Crystal & Symmetry & Case & Theory & Remark & Result \\
\hline
orthorhombic Pd$_5$Au$_2$Ag & Pbam & Li on the Ag site, on 1 of 4 sublattice sites & EV93 & - & density of states within about 0.4 eV of the Fermi energy 1.044 states/eV per atom \\
Hf3Ta2NbN6 & P3m1 & neutral Hf vacancy (site 2 of 3), 48-atom cell & HISS & - & density of states within about 0.4 eV of the Fermi energy 0.212 states/eV per atom \\
AlB2-type vanadium diboride & - & W on the vanadium site, on 1 of 8 sublattice sites & LDA (VWN) & - & density of states within about 0.4 eV of the Fermi energy 0.407 states/eV per atom \\
orthorhombic Hf$_3$Nb$_3$B$_4$ & Amm2 & - & LDA & - & density of states within about 0.4 eV of the Fermi energy 0.622 states/eV per atom \\
orthorhombic Ti$_2$TaNbC$_4$ & Pmmm & P on the C site (next to 2 Ta and 4 Ti), on 1 of 16 sublattice sites & OFR2 & - & density of states within about 0.4 eV of the Fermi energy 0.314 states/eV per atom \\
Nb$_2$CSSe & - & neutral Nb vacancy (6-fold site) in a sheet, periodic cell with 35 atoms & HSE06 & - & density of states within about 0.4 eV of the Fermi energy 0.216 states/eV per atom \\
rhombohedral Mg$_3$Pd$_4$Sb & R$\bar{3}$m & neutral Mg vacancy (8-fold site), periodic cell with 32 atoms & r2SCAN & - & density of states within about 0.4 eV of the Fermi energy 0.317 states/eV per atom \\
orthorhombic IrIn$_3$ & Cmcm & - & TM & - & density of states within about 0.4 eV of the Fermi energy 0.387 states/eV per atom \\
Pt5S2Se3Te5 & P3m1 & neutral Se-on-Pt antisite (site 2 of 5), 60-atom cell & r²SCAN+SOC & - & density of states within about 0.4 eV of the Fermi energy 0.287 states/eV per atom \\
ScHfGa6 & P4/mmm & - & HSE06 & - & density of states within about 0.4 eV of the Fermi energy 0.276 states/eV per atom \\
trigonal RuGa$_2$Al$_6$ & P31m & neutral Ga vacancy, periodic cell with 27 atoms & r²SCAN-L & - & density of states within about 0.4 eV of the Fermi energy 0.349 states/eV per atom \\
monoclinic Ga$_4$N$_2$PAs & Cm & - & LDA & - & density of states within about 0.4 eV of the Fermi energy 0.101 states/eV per atom \\
monoclinic Ta$_4$V$_2$Si$_5$ & C2/c & Ge on the Si site (next to 3 Si, 5 Ta and 2 V), on 1 of 20 sublattice sites & HSE06 & - & density of states within about 0.4 eV of the Fermi energy 0.406 states/eV per atom \\
hexagonal Ag$_6$InSn & P$\bar{6}$m2 & neutral Sn self-interstitial, periodic cell with 24 atoms & mBEEF & doubtful & density of states within about 0.4 eV of the Fermi energy 0.260 states/eV per atom \\
cubic perovskite BaFeO$_3$ & - & Se on the O site, x_Se = 16.7% & BEEF-vdW & - & density of states within about 0.4 eV of the Fermi energy 0.276 states/eV per atom; spin polarisation of the electronic states near the Fermi level -6.60 %; total magnetic moment per cell 7.989 μB; maximum local spin moment 3.109 μB \\
orthorhombic Ti$_2$Pt$_3$Ni$_3$ & Pmmm & Mn on the Ti site, on 1 of 8 sublattice sites & r2SCAN & - & density of states within about 0.4 eV of the Fermi energy 0.400 states/eV per atom; spin polarisation of the electronic states near the Fermi level -13.66 %; total magnetic moment per cell 5.687 μB; maximum local spin moment 4.157 μB \\
TiNbMoCo & F-43m & Ni substituting for Co, 1 in 8 & r2SCAN & - & density of states within about 0.4 eV of the Fermi energy 0.572 states/eV per atom; spin polarisation of the electronic states near the Fermi level 22.76 % \\
tetragonal Zr$_8$C$_4$O & P$\bar{4}$m2 & B on the C site (site 3 of 3), on 1 of 8 sublattice sites & PBEsol & - & density of states within about 0.4 eV of the Fermi energy 0.550 states/eV per atom \\
orthorhombic Sc$_4$SbTe$_3$ & Cmmm & Bi on the Sb site, on 1 of 4 sublattice sites & HSE06 & - & density of states within about 0.4 eV of the Fermi energy 0.542 states/eV per atom \\
YZnIn2 & P4/mmm & - & r²SCAN+SOC & - & density of states within about 0.4 eV of the Fermi energy 0.337 states/eV per atom \\
monoclinic AlB$_3$N$_3$As & Pm & - & LDA & - & density of states within about 0.4 eV of the Fermi energy 0.153 states/eV per atom \\
TaSn3S6Se2 & - & neutral S vacancy (site 3 of 6) in a sheet, 36-atom cell & HSEsol & - & density of states within about 0.4 eV of the Fermi energy 0.134 states/eV per atom \\
rhombohedral Ca$_2$Pt$_3$Cu & R$\bar{3}$m & - & TM & - & density of states within about 0.4 eV of the Fermi energy 0.505 states/eV per atom \\
TaMn3 & P3m1 & Mo substituting for Ta (next to 13 Mn and 3 Ta), 1 in 9 & r2SCAN & not the ground state & density of states within about 0.4 eV of the Fermi energy 0.899 states/eV per atom; spin polarisation of the electronic states near the Fermi level 29.63 %; total magnetic moment per cell 36.78 μB; maximum local spin moment 3.431 μB \\